Simulation summary

| crystal | space group | functional | density of electronic states at ε_F [per eV per atom] |
|---|---|---|---|
| orthorhombic Sr3Pt4As4 | Immm, orthorhombic | DFT-r2SCAN | 0.29 |
| La2Pt4AgAs3 | P-4m2 | DFT-r2SCAN | 0.49 |
| Au3ZnGa | P21/m | DFT-r2SCAN | 0.24 |
| tetragonal Ta2AuZn | P4mm, tetragonal | DFT-r2SCAN | 0.59 |
| monoclinic Y6AuSe3S2 | C2/m, monoclinic | DFT-r2SCAN | 0.35 |
| hexagonal CaMgIn | P63/mmc, hexagonal | DFT-r2SCAN | 0.41 |
| Ca3NiSi3 | C2/m | DFT-r2SCAN | 0.40 |
| LaNiIrSnP | P4/nmm | DFT-r2SCAN | 0.56 |
| monoclinic La6CoRh2 | P21/c, monoclinic | DFT-r2SCAN | 1.01 |
| cubic NbRuRhGa | F-43m, cubic | DFT-r2SCAN | 0.63 |
| monoclinic Zr4Nb2Ga3C3 | C2/c, monoclinic | DFT-r2SCAN | 0.34 |
| tetragonal Hf5TaRu4 | P4/mmm, tetragonal | DFT-r2SCAN | 0.39 |
| hexagonal LaHg3 | P63/mmc, hexagonal | DFT-r2SCAN | 0.65 |
| tetragonal FeRhGe | P4/nmm, tetragonal | DFT-r2SCAN | 0.27 |
| orthorhombic Ti2Ga3Al | Cmmm, orthorhombic | DFT-r2SCAN | 0.36 |
| tetragonal PtCu6Au | P4/mmm, tetragonal | DFT-r2SCAN | 0.23 |
| tetragonal Y2HfPt3Si4 | P-4m2, tetragonal | DFT-r2SCAN | 0.32 |
| hexagonal Ca2CuAuAs2 | P-6m2, hexagonal | DFT-r2SCAN | 0.022 |
| orthorhombic ZrIrB4 | Pbam, orthorhombic | DFT-r2SCAN | 0.32 |
| hexagonal VIrSi | P-6m2, hexagonal | DFT-r2SCAN | 0.64 |
| tetragonal MnFe2Co3 | P4/mmm, tetragonal | DFT-r2SCAN | 0.15 |
| BaAu2 | P6/mmm | DFT-r2SCAN | 0.29 |
| WMo11 | Immm | DFT-r2SCAN | 0.53 |
| orthorhombic Y3Ag4Al4 | Immm, orthorhombic | DFT-r2SCAN | 0.48 |